Computed values

AgTl2KH4 (Imm2, #44) / HSE / lowest photon energy hν with α ≥ 10 μm⁻¹: 2.768 eV / reflectance (589 nm): 23.62 % / Im(ñ) at 589 nm: 0.050 / n at 193 nm: 1.179 / Im(ñ) at 193 nm: 1.429
ordered Ba0.5Sr1.5GeAs2 (P21, #4) / HSEsol / lowest photon energy hν with α ≥ 10 μm⁻¹: 1.665 eV / reflectance (589 nm): 35.47 % / n at 589 nm: 3.665 / Im(ñ) at 589 nm: 0.976 / n at 193 nm: 1.508 / Im(ñ) at 193 nm: 2.014
Zn3As2O8 (P-1, #2) / GGA-PBEsol / lowest photon energy hν with α ≥ 10 μm⁻¹: 3.759 eV / reflectance (589 nm): 12.82 % / n at 589 nm: 2.115 / Im(ñ) at 589 nm: 0.003 / n at 193 nm: 2.103 / Im(ñ) at 193 nm: 0.645
ordered AgGaS0.5Se1.5 (C2, #5) / HSEsol / lowest photon energy hν with α ≥ 10 μm⁻¹: 2.869 eV / reflectance (589 nm): 24.00 % / n at 589 nm: 2.907 / Im(ñ) at 589 nm: 0.192 / n at 193 nm: 2.409 / Im(ñ) at 193 nm: 1.625
ordered RbTl2Ta0.5Nb0.5Se4 (P-42m, #111) / GGA-PBEsol / lowest photon energy hν with α ≥ 10 μm⁻¹: 2.377 eV / reflectance (589 nm): 31.54 % / n at 589 nm: 3.561 / Im(ñ) at 589 nm: 0.068 / n at 193 nm: 1.290 / Im(ñ) at 193 nm: 1.772
ordered SrIn0.5Ga1.5S4 (P222, #16) / GGA-PBEsol / lowest photon energy hν with α ≥ 10 μm⁻¹: 3.272 eV / reflectance (589 nm): 21.44 % / n at 589 nm: 2.725 / Im(ñ) at 589 nm: 0.000 / n at 193 nm: 2.189 / Im(ñ) at 193 nm: 2.251
NaLi2BiO4 (Fmmm) / HSE / lowest photon energy hν with α ≥ 10 μm⁻¹: 3.073 eV / reflectance (589 nm): 14.54 % / n at 589 nm: 2.233 / Im(ñ) at 589 nm: 0.000 / n at 193 nm: 1.936 / Im(ñ) at 193 nm: 0.915
AgNa2AsS4 (Pmn21, #31) / GGA-PBEsol / lowest photon energy hν with α ≥ 10 μm⁻¹: 1.975 eV / reflectance (589 nm): 26.07 % / n at 589 nm: 2.875 / n at 193 nm: 2.438 / Im(ñ) at 193 nm: 1.344
PdSiSe3 (C2/m) / mTASK / lowest photon energy hν with α ≥ 10 μm⁻¹: 2.191 eV / reflectance (589 nm): 29.60 % / n at 589 nm: 3.358 / Im(ñ) at 589 nm: 0.295 / n at 193 nm: 2.588 / Im(ñ) at 193 nm: 1.289
tetragonal SiS2 (I-42d) / r²SCAN / lowest photon energy hν with α ≥ 10 μm⁻¹: 4.308 eV / reflectance (589 nm): 17.48 % / n at 589 nm: 2.437 / Im(ñ) at 589 nm: 0.000 / n at 193 nm: 2.458 / Im(ñ) at 193 nm: 1.936
delafossite copper gallium oxide (R-3m, #166), vanadium dopant on a Ga site, with 25% vanadium / mBEEF / lowest photon energy hν with α ≥ 10 μm⁻¹: 3.009 eV / reflectance (589 nm): 19.05 % / n at 589 nm: 2.546 / Im(ñ) at 589 nm: 0.072 / n at 193 nm: 1.944 / Im(ñ) at 193 nm: 1.004
SnSbSe3 (R-3, #148) / r2SCAN+D3(BJ) / lowest photon energy hν with α ≥ 10 μm⁻¹: 1.368 eV / reflectance (589 nm): 39.71 % / n at 589 nm: 3.973 / Im(ñ) at 589 nm: 1.276 / n at 193 nm: 1.509 / Im(ñ) at 193 nm: 1.938
NaAgAlBS4 (C2) / GGA-PBEsol / lowest photon energy hν with α ≥ 10 μm⁻¹: 3.072 eV / reflectance (589 nm): 21.16 % / n at 589 nm: 2.704 / Im(ñ) at 589 nm: 0.000 / n at 193 nm: 2.421 / Im(ñ) at 193 nm: 1.680
ordered InAl0.5Ga0.5O3 (Cm, #8) / r2SCAN+D3(BJ) / lowest photon energy hν with α ≥ 10 μm⁻¹: 4.103 eV / reflectance (589 nm): 10.19 % / n at 589 nm: 1.938 / Im(ñ) at 589 nm: 0.000 / n at 193 nm: 2.085 / Im(ñ) at 193 nm: 0.454
In12Os3Fe (Amm2, #38) / HSE / lowest photon energy hν with α ≥ 10 μm⁻¹: 1.459 eV / reflectance (589 nm): 43.50 % / n at 589 nm: 4.534 / Im(ñ) at 589 nm: 1.215 / n at 193 nm: 1.163 / Im(ñ) at 193 nm: 2.840
lithium tetraselenophosphate (Li3PSe4) (I-42m, #121) / r2SCAN+D4 / lowest photon energy hν with α ≥ 10 μm⁻¹: 3.140 eV / reflectance (589 nm): 18.02 % / n at 589 nm: 2.476 / Im(ñ) at 589 nm: 0.000 / n at 193 nm: 2.419 / Im(ñ) at 193 nm: 0.655
ordered SrTe2.5Se0.5 (Cmm2, #35) / GGA-PBEsol / lowest photon energy hν with α ≥ 10 μm⁻¹: 1.230 eV / reflectance (589 nm): 53.18 % / n at 589 nm: 4.570 / Im(ñ) at 589 nm: 2.831 / n at 193 nm: 1.420 / Im(ñ) at 193 nm: 1.892
Na15Rb2CsAs6 (P31m, #157) / HSE / lowest photon energy hν with α ≥ 10 μm⁻¹: 1.855 eV / reflectance (589 nm): 27.89 % / n at 589 nm: 3.067 / Im(ñ) at 589 nm: 0.689 / n at 193 nm: 0.796 / Im(ñ) at 193 nm: 1.466
Cu2HfSe3 (P21/m) / GGA-PBEsol / lowest photon energy hν with α ≥ 10 μm⁻¹: 1.503 eV / reflectance (589 nm): 41.46 % / n at 589 nm: 3.890 / Im(ñ) at 589 nm: 1.634 / n at 193 nm: 1.998 / Im(ñ) at 193 nm: 1.801
Ta2Nb2SeS11 (Pm) / MVS / lowest photon energy hν with α ≥ 10 μm⁻¹: 1.488 eV / reflectance (589 nm): 39.94 % / n at 589 nm: 4.219 / Im(ñ) at 589 nm: 0.927 / n at 193 nm: 1.838 / Im(ñ) at 193 nm: 2.267
Cd4S3Te (Cm) / TM / lowest photon energy hν with α ≥ 10 μm⁻¹: 2.657 eV / reflectance (589 nm): 22.62 % / n at 589 nm: 2.782 / Im(ñ) at 589 nm: 0.280 / n at 193 nm: 1.952 / Im(ñ) at 193 nm: 1.613
ordered GaTe0.25Se0.25S0.5 (Cm, #8) / HLE16 / lowest photon energy hν with α ≥ 10 μm⁻¹: 3.174 eV / reflectance (589 nm): 22.78 % / n at 589 nm: 2.824 / Im(ñ) at 589 nm: 0.083 / n at 193 nm: 2.023 / Im(ñ) at 193 nm: 2.044
InScLuF7 (Immm, #71) / GGA-PBEsol / lowest photon energy hν with α ≥ 10 μm⁻¹: 4.487 eV / reflectance (589 nm): 8.026 % / n at 589 nm: 1.791 / Im(ñ) at 589 nm: 0.000 / n at 193 nm: 1.609 / Im(ñ) at 193 nm: 0.268
Sn11Si (C2, #5) / SCAN0 / lowest photon energy hν with α ≥ 10 μm⁻¹: 1.428 eV / reflectance (589 nm): 58.48 % / n at 589 nm: 6.311 / Im(ñ) at 589 nm: 2.712 / n at 193 nm: 0.797 / Im(ñ) at 193 nm: 2.557
ordered Cd0.2Mg0.8O (I-4, #82) / GGA-PBEsol / lowest photon energy hν with α ≥ 10 μm⁻¹: 3.332 eV / reflectance (589 nm): 11.75 % / n at 589 nm: 2.043 / Im(ñ) at 589 nm: 0.000 / n at 193 nm: 2.200 / Im(ñ) at 193 nm: 0.572
ordered FeSi4As1.5P2.5 (P1, #1) / GGA-PBEsol / lowest photon energy hν with α ≥ 10 μm⁻¹: 1.729 eV / reflectance (589 nm): 48.82 % / n at 589 nm: 5.367 / Im(ñ) at 589 nm: 1.188 / n at 193 nm: 1.243 / Im(ñ) at 193 nm: 3.011
ordered Ge1.5Si1.5N4 (P-6, #174), C dopant on a Ge site, substitution level 1/6 / GGA-PBEsol / lowest photon energy hν with α ≥ 10 μm⁻¹: 4.597 eV / reflectance (589 nm): 15.48 % / n at 589 nm: 2.297 / Im(ñ) at 589 nm: 0.000 / n at 193 nm: 2.708 / Im(ñ) at 193 nm: 0.866
SrBaGeAs2 (P21, #4) / mBEEF / lowest photon energy hν with α ≥ 10 μm⁻¹: 1.440 eV / reflectance (589 nm): 35.46 % / n at 589 nm: 3.568 / Im(ñ) at 589 nm: 1.117 / n at 193 nm: 1.417 / Im(ñ) at 193 nm: 1.945
CsKOs2F12 (R-3m) / r2SCANh / lowest photon energy hν with α ≥ 10 μm⁻¹: 5.768 eV / reflectance (589 nm): 5.383 % / n at 589 nm: 1.604 / Im(ñ) at 589 nm: 0.000 / n at 193 nm: 1.370 / Im(ñ) at 193 nm: 1.544
ordered Mg0.8Zn0.2S0.2Te0.6Se0.2 (P1, #1) / GGA-PBEsol / lowest photon energy hν with α ≥ 10 μm⁻¹: 3.143 eV / reflectance (589 nm): 23.25 % / n at 589 nm: 2.861 / Im(ñ) at 589 nm: 0.035 / n at 193 nm: 1.908 / Im(ñ) at 193 nm: 2.259
PbSr2Ba2GeS8 (Pm, #6) / GGA-PBEsol / lowest photon energy hν with α ≥ 10 μm⁻¹: 2.613 eV / reflectance (589 nm): 22.04 % / n at 589 nm: 2.750 / Im(ñ) at 589 nm: 0.216 / n at 193 nm: 2.109 / Im(ñ) at 193 nm: 2.066
Ag2SrGeS4 (I222, #23) / GGA-PBEsol / lowest photon energy hν with α ≥ 10 μm⁻¹: 2.292 eV / reflectance (589 nm): 29.61 % / n at 589 nm: 3.376 / Im(ñ) at 589 nm: 0.188 / n at 193 nm: 2.102 / Im(ñ) at 193 nm: 1.870